Zn$_6$S$_5$Se (P3m1, #156), Sb dopant on a S site (site 3 of 5), 1 of 20 replaced by PBE (remark: doubtful: the moment doesn't fit the electron count, so bands are partly filled on this k-mesh) -> net spin moment of the cell 0.558 μB, largest spin moment on one atom 0.134 μB
CoAlO3 (R-3) by PBE (remark: doubtful: it includes the strain energy of another functional's geometry) -> formation energy -1.94 eV/atom
Mo$_3$B$_2$ (molybdenum boride) (P4/mbm, #127), (100) surface plane, thickness t = 9.0 Å by r2SCAN -> work function 4.43 eV
Re (P63/mmc), (10-11) surface, 8.7 Å film by PBEsol -> surface energy 3.87 J/m2